DFT results

- Ti3ZrNb2N6 (space group P3m1), cell parameters taken from Hf3ZrNb2N6: r2SCAN meta-GGA mean distance to the closest neighbouring atom 2.222 Å, mean distance d_avg of the 6 nearest atoms from the Ti site 2.211 Å
- KAgAlF5 (space group Pmmm): DFT (PBEsol) lattice parameter a 3.651 Å, b lattice parameter 5.521 Å, unit-cell parameter c 5.964 Å, calculated density 3.715 g cm⁻³, mean distance to the closest neighbouring atom 2.038 Å, smallest first-neighbour distance of potassium 2.806 Å
- NiC3P4 (space group I-42m), at 4 GPa: DFT (PBE) cell volume per atom 11.2 Å3/atom
- lutetium chromite (space group R-3c): DFT (PBEsol) reciprocal of the direction-averaged inverse hole effective mass 7.692 m₀, maximum local spin moment 2.509 Bohr magnetons [experiment: LuCrO3 (orthorhombic perovskite, Pnma): ordered moment = 2.5 μB (for Cr, neutron diffraction)]